DFT results

formula  space group  theory  remark  energy of formation [eV/atom]
hexagonal BCaMg2N3  P63/mmc  PET-OMAD-S (machine-learned potential)  -  -0.89
trigonal AsCd6Cs3P5Rb3  P31m  LDA  doubtful: it includes the strain energy of another functional's geometry  -0.37